Computed values

YPdZn [P-62m], (10-10) surface, 12.5 Å film
functional: PBEsol
workfunction: 3.28 eV

CoNi3Cu4 [R3m], (11-20) surface, 6.2 Å film
functional: r2SCAN
workfunction: 4.44 eV